Q: What does HSE06 on r2SCAN geometries give for an H atom (neighbours Ga at 2.02 Å (which has 4 O); nearest O at 1.88 and 2.27 Å) with the most spin in its sphere at interstitial H (charge 0; as H on metal; nearest metals Ga at 2.0 Å, Ga at 2.4 Å, Ga at 2.9 Å, Ga at 3.0 Å and Ga at 3.0 Å) in a-GaZnO (Ga:Zn = 5:1) (remark: a learned potential made the glass; this form is never the stable one in HSE06)?
A: The ¹H isotropic hyperfine coupling constant is 1147 MHz, the ¹H hyperfine coupling tensor principal component (smallest in magnitude) is 1139 MHz, the A_mid(¹H) (hyperfine principal value of intermediate magnitude) is 1147 MHz and the principal ¹H hyperfine coupling constant of greatest magnitude is 1155 MHz.

Task: estimate the LDA result for Ga-doped layered hexagonal Al₀.₆₇Sc₀.₃₃N (8.33% of cation sites, layers held flat) (on a wurtzite-phase (0001) template at -2% epitaxial strain, single quasirandom Al₂₈Sc₁₆Ga₄N₄₈ supercell) (remark: not checked against measurements).
Answer: lattice constant a 3.183 angstrom and c-axis length 4.544 angstrom

Task: estimate the r2SCAN+rVV10 result for polar orthorhombic (Pca21) ZrO2 with Er on 6.25% of the cation sites and compensating vacancies on 1.56% of the O sites ((001) film at 0% biaxial strain, one quasi-random Zr30Er2O63 cell, single domain, axis 1 the long one and 3 along the polarization as counted from fluorite) (remark: not checked against measurements).
Answer: C11 360 GPa, C22 375 GPa, C33 370 GPa, C23 125 GPa, C13 113 GPa and C12 146 GPa

Task: estimate the harmonic transition-state theory on r2SCAN+rVV10//rev-vdW-DF2 result for AlH(CH₃)₂Cl* → AlH(CH₃)₂* + Cl* on the Al-terminated Al₃Ta(110) surface (remark: the same calculation in rev-vdW-DF2 missed its lab check on barriers).
Answer: log10(k_f/s⁻¹) at 200 °C 7.9, log10(k_f/s⁻¹) at 300 °C 8.7, log10(k_f/s⁻¹) at 400 °C 9.2 and log10 of the backward rate constant in site⁻¹ s⁻¹ at 300 °C and unit coverages 7.0

Task: estimate the r2SCAN+rVV10 result for a 4-atom Mo cluster on the bare (001) surface of tetragonal, β-Mo₂N-type W₂N (putative global minimum, unreacted with the surface) (remark: this method missed its lab check; rests on an intact structure that is metastable against reacting with the surface; the slab's magnetism may be an artefact; the surface is metastable, as it has a lower form).
Answer: E_b = [n E_adatom/slab − E_cluster/slab − (n − 1) E_slab]/n 0.67 eV, adatom detachment energy (one atom, final state an isolated adatom) 1.06 eV, energy per atom relative to the bulk metal 1.15 eV, average binding energy per atom of the supported cluster, free-atom reference (positive = bound) 4.84 eV and splitting energy into 2-atom + 2-atom adsorbed clusters 1.77 eV

Q: What does PBE0-D3(BJ) on r2SCAN+rVV10 geometries give for one H2O molecule in SiO₂ (amorphous, low density) (remark: not checked against measurements; the glass is a bond-switching model; in some cells what the saddle joins is unconfirmed, or a lower path may be missing, or the top is approximate, as no saddle converged, or one of the path's saddles is unconfirmed, so the barrier may be too low)?
A: The 5-cell median of the bottleneck energy on the easiest permeation path through the glass, relative to the permeant in vacuum is -0.26 eV and the median percolation barrier for diffusion through 5 glass cells, each measured from its deepest site is 0.22 eV.

Q: What does CCSD(T)//ωB97X-D3(BJ) give for the gas-phase dissociative ionization e⁻ + NH2OH → HONH + H⁺ + 2 e⁻ (parent molecule: hydroxylamine)?
A: The thermochemical threshold E_th(0 K) is 17.18 eV.

Task: estimate the r2SCAN with semicore states result for an O atom (bonded to 1 In and 4 Zn at 1.98 to 2.40 Å) in a-InZnO (In:Zn = 1:3) (defect-free, melt-quenched sample 2) (remark: such values missed their lab check; a learned potential made the glass).
Answer: electric quadrupole coupling constant C_Q of the O-17 nucleus 2.23 MHz

Task: estimate the PBEsol ΔSCF on r2SCAN+rVV10 geometries result for an O atom (in O2; bonded to O, and to 2 Ir of the surface) of reacted O3 (split into O2 (on Ir) and O (on Ir)) on Ir(111)-(2×2)-O (θ = 1/4, fcc sites) (adsorbate coverage of 0.98 per nm²) (remark: other products may be lower).
Answer: O 1s core-level binding energy relative to E_F (calibrated against one experimental peak) 531.55 eV

Task: estimate the ωB97M-V/SMD//B3LYP-D4 result for the second TS of Si-N bond scission by the H₂F₃⁻ ion in aqueous solution (Si(OH)₃-NH₂ cluster model of silicon nitride) (3 further explicit waters, etchant at 1 mol/L, associative path; at this point: Si-N breaks).
Answer: WBI of the Si–N bond to the leaving group 0.12, IAO-derived charge of the silicon center 1.96 e and charge of the departing N atom in the intrinsic atomic orbital basis -0.85 e

Task: estimate the r2SCAN result for Nb-doped SnO₂ (P42/mnm, 6.25% of Sn sites substituted, 1.7×10²¹ cm⁻³) (regularly spaced neutral dopants, constrained to the pristine r2SCAN cell, no SO coupling) (remark: not checked against measurements; one dopant per cell can't show mixed charge states; dopant states pin the Fermi level, so the carrier count is an estimate).
Answer: number of free electrons per dopant atom 0.19

Q: What does ωB97M-V without VV10//ωB97X-D3(BJ) give for gaseous LuMe3 (name: trimethyllutetium) (remark: not checked against measurements)?
A: The isotropic static electronic polarizability is 12.4 Å³.

Task: estimate the r2SCAN+rVV10 result for wurtzite AlN alloyed with Sr and Hf at 8.33% and 8.33% of the cation sites, respectively (unstressed, disorder represented by a single Al₄₀Sr₄Hf₄N₄₈ quasirandom cell) (remark: this method missed its lab check).
Answer: electronic dielectric constant in the basal plane 4.70 and ε_zz^∞ (z ∥ c) 4.91

Task: estimate the r2SCAN ΔSCF on r2SCAN+rVV10 geometries result for a C atom (in C5H5Mg; bonded to H, 2 C and Mg; one of 5 alike) of reacted MgCp2 (split into C5H5Mg (on Ni) and C5H5 (on Ni and Si)) on clean NiSi(010) (Pnma setting, b the shortest axis) (adsorbate coverage of 0.89 per nm²) (remark: not checked against measurements; the thin slab distorts; the surface is metastable, as it has a lower form; other products may be lower).
Answer: initial-state part of the C 1s shift (relative to C bonded to H, 2 C and Mg in gaseous MgCp2, after adding the adsorbate-free surface's work function) 0.69 eV

Task: estimate the r2SCAN on r2SCAN+rVV10 geometries result for the reaction Al-O + HF → Al-F + H-O of one molecule with one Al-O bond in Al₂O₃ in the amorphous state (attack on the Al of an AlO5 unit at one 1.85 Å bond chosen for a low saddle point, leaving O shared by 3 Al at 92° and 145° to that bond) (remark: not checked against measurements; a learned potential made the glass; the search is unsure in glasses with a metal).
Answer: reactant complex energy with respect to the isolated molecule and the empty glass -0.36 eV

Task: estimate the CCSD(T)//ωB97X-D3(BJ) result for the formation of Zr(SiH₂F)F₃ from ZrF₄ and SiH₂ via gas-phase insertion (remark: the same calculation in ωB97M-V missed its lab check on transition metals' reaction enthalpies).
Answer: 298 K reaction enthalpy -109.2 kJ/mol

Task: estimate the harmonic transition-state theory on optB88-vdW//rev-vdW-DF2 result for BBB* → B2* + B* on Co/Si-terminated CoSi(100) (remark: the same calculation in rev-vdW-DF2 missed its lab check on barriers; the surface itself rearranges; an adsorbed atom has sunk below the surface; the saddle has no imaginary mode on a rigid slab).
Answer: log10(k_f/s⁻¹) at 200 °C 3.9, log10(k_f/s⁻¹) at 300 °C 5.5 and log10(k_f/s⁻¹) at 400 °C 6.7

Task: estimate the rev-vdW-DF2//r2SCAN+rVV10 result for the reaction 1/2 Cl2(g) → Cl(surface) on initially clean InP(110) after adsorption of 2.7 Cl atoms per nm² (1.47 nm² surface cell) (remark: r2SCAN+rVV10 missed its lab check on metals; a rebuilt layer, which a real surface needn't reach).
Answer: average ΔE of reaction over the coverage range from zero to the present coverage -1.72 eV and mean energy of reaction for raising the coverage from 1.4 per nm² to this value -1.89 eV

Q: What does r2SCAN on r2SCAN+rVV10 geometries give for a surface Mo atom (bonded to 10 Mo, and to Cl of the adsorbate; level with the adsorbate-free surface's top heavy atom; one of 5 alike) beside the adsorbed product of the step TiCl4 → TiCl3* + Cl* on Mo(110) (clean surface) (adsorbate coverage of 0.89 per nm²) (remark: the product may have lower forms)?
A: The initial-state Bader charge of Mo (no core hole) is 0.07 e, the Mo Bader charge (core-hole state, incl. hole charge) is -0.35 e and the range of initial-state Mo 3d5/2 core-level shifts among like atoms (max − min) is 0.06 eV.

Task: estimate the PBEsol (partly with r2SCAN force constants) + T-matrix and Boltzmann transport result for a Mg interstitial in gallium arsenide (charge state +2, free-carrier scattering neglected, defect concentration 1 × 10²⁰ cm⁻³) (remark: the same calculation in r2SCAN missed its lab check on dopants that give free carriers; the defect's scattering is probably a little low).
Answer: lattice thermal conductivity at 300 K with a boundary scattering length of 20 nm 4.69 W/m·K, lattice thermal conductivity at 300 K with a boundary scattering length of 100 nm 9.38 W/m·K and lattice thermal conductivity at 300 K with a boundary scattering length of 1000 nm 17.8 W/m·K

Task: estimate the B2GP-PLYP-D3(BJ)//ωB97X-D3(BJ) result for the gas-phase dissociative ionization e⁻ + HfCl4(thf) → HfCl4 + THF⁺ + 2 e⁻ (thf: tetrahydrofuran) (remark: not checked against measurements).
Answer: thermochemical threshold E_th(0 K) 10.39 eV

Task: estimate the B2GP-PLYP-D3(BJ)//ωB97X-D3(BJ) result for the dissociative attachment of a free electron to AlH₂(SiH₃) (gas phase, products AlH(SiH₃)⁻ and H) (remark: not checked against measurements).
Answer: thermochemical threshold E_th(0 K) 2.05 eV

Task: estimate the r2SCAN-D4//ωB97X-D3(BJ) result for gaseous OsI4 (name: osmium tetraiodide).
Answer: electronic energy of the quintet relative to the singlet 0.20 eV and E_el(S = 1) − E_el(S = 0) 0.33 eV

Task: estimate the LDA result for a bilayer of WSSe (Se-W-S from the bottom) on WSSe (S-W-Se from the bottom) sliding from AbA BcB to AbA CaC stacking (site order: bottom to top, uppercase = anion) (remark: not checked against measurements).
Answer: fixed lattice constant (a = a_monolayer) 3.191 angstrom, change in the vacuum-to-vacuum electric potential difference, top minus bottom 98.3 mV, reversible 2D polarisation P_⊥ (half the absolute change in perpendicular dipole moment per unit area) 0.435 pC/m, sliding activation barrier E_a 16.08 meV per unit cell, E_barrier/A for interlayer sliding 1.824 meV/Å^2 and ideal interlayer shear strength 506 MPa

Task: estimate the ωB97X-D3(BJ) result for gaseous SiF3(NHtBu)⁻ (doublet, anion of: (tert-butylamino)trifluorosilane) (remark: the ion is at best metastable).
Answer: largest F–Si–N bond angle 110 deg

Task: estimate the transition-state theory on rev-vdW-DF2//r2SCAN+rVV10 (no better than guessing on published processes) result for the initial uptake of Ge2H6 with no inhibitor on bare Si(100), with buckled dimers (p(2×2)) versus amorphous Si3N4 with 4.3 NH2 and 4.3 NH per nm² (precursor supplied at 10 Pa) (remark: this method missed its lab check on sticking probabilities; first steps on ideal surfaces, not a film's selectivity; one patch of a glass that a learned potential made; the limits are for a further step that takes 1 s or no time; the slab has a lower form; this approach missed its lab check on selectivity).
Answer: lower bound on log10 of the ratio of the uptake rate on bare Si to that on Si₃N₄ at 400 °C 5.5, lower bound on log10 of the ratio of the uptake rate on bare Si to that on Si₃N₄ at 500 °C 4.1, lower bound on log10 of the ratio of the uptake rate on bare Si to that on Si₃N₄ at 600 °C 2.3, upper bound of log₁₀ of the uptake rate on bare silicon relative to Si₃N₄ at 400 °C 11.2, upper bound of log₁₀ of the uptake rate on bare silicon relative to Si₃N₄ at 500 °C 9.2 and upper bound of log₁₀ of the uptake rate on bare silicon relative to Si₃N₄ at 600 °C 9.2

Q: What does PBEsol (partly with r2SCAN force constants) + T-matrix and Boltzmann transport give for As on Zn's site in ZnInGaO4 in R3m (ordered model, charge +3, no free-carrier scattering, 1e20 defects/cm³, averaged over directions) (remark: the same calculation in r2SCAN missed its lab check on dopants that give free carriers; the defect's scattering is probably a little low; the real, disordered material conducts heat much less well; probably a little high, from the phonon mesh)?
A: The loss of lattice thermal conductivity (LTC) at 300 K is 29 % and the excess thermal resistivity at 300 K is 17 m K/kW.

Task: estimate the rev-vdW-DF2 result for the reaction WO(Cp)* → WO* + (Cp)* on W(110) (remark: this method missed its lab check).
Answer: E_a from the adsorbed reactant 0.90 eV

Q: What does PBEsol (partly with r2SCAN force constants) + T-matrix and Boltzmann transport give for F on Sb's site in zinc-blende GaSb in F-43m (neutral, F relaxed off the site, like an interstitial beside a vacancy) (remark: the same calculation in r2SCAN missed its lab check; from a small supercell, whose images affect the defect strongly; the host's gap nearly or wholly closes in this functional; sensitive to a small gap between the defect's levels)?
A: The phononic thermal conductivity at 300 K with 1 × 10¹⁷ defects per cubic centimeter is 29.8 W/m·K, the lattice thermal conductivity κ_L (300 K, 1e18 defects/cm³) is 28.4 W/m·K, the phononic thermal conductivity at 300 K with 1 × 10¹⁹ defects per cubic centimetre is 21.5 W/m·K, the 300 K lattice thermal conductivity at a defect density of 1E20 cm-3 is 10.2 W/m·K and the phononic thermal conductivity at 300 K with 1 × 10²¹ defects per cubic centimetre is 3.46 W/m·K.

Q: What does ωB97X-D3(BJ) give for gaseous SiClI2⁻ (singlet, anion of: chlorodiiodosilyl radical)?
A: The Hirshfeld partial charge on silicon is -0.05 e, the Hirshfeld partial charge on chlorine is -0.28 e and the partial charge per I atom (Hirshfeld) is -0.33 e.

Q: What does PBE0-D3(BJ)//ωB97X-D3(BJ) give for SiH₃N⁻ formation through loss of neutral SiH₃ in DEA to gaseous NSi₂H₆ (parent molecule: disilylaminyl radical) (remark: not checked against measurements)?
A: The thermochemical threshold E_th(0 K) is 2.39 eV.

Q: What does scalar-relativistic MP2 give for a single gas-phase pair of neutral Li and O atoms (lowest state found, referenced to the free atoms) (remark: not checked against measurements)?
A: The interaction energy ΔE_int at 0.05 Å is 5099.1 eV, the interaction energy ΔE_int at 0.07 Å is 3284.3 eV, the interaction energy ΔE_int at 0.1 Å is 1996.5 eV, the interaction energy ΔE_int at 0.125 Å is 1427.7 eV, the interaction energy ΔE_int at 0.15 Å is 1063.1 eV and the interaction energy ΔE_int at 0.2 Å is 631.5 eV.